Computed values

| Compound | Symmetry | Case | Method | Net magnetic moment [μB per atom] |
|---|---|---|---|---|
| orthorhombic intermetallic MnFeInGa | Pmmm | -2% biaxial strain in the (010) plane | r2SCAN meta-GGA | 1.49 |
| rhombohedral zinc chromium fluoride ZnCrF6 | R-3 | -1.2% uniaxial strain along [0001] | r2SCAN meta-GGA | 0.25 |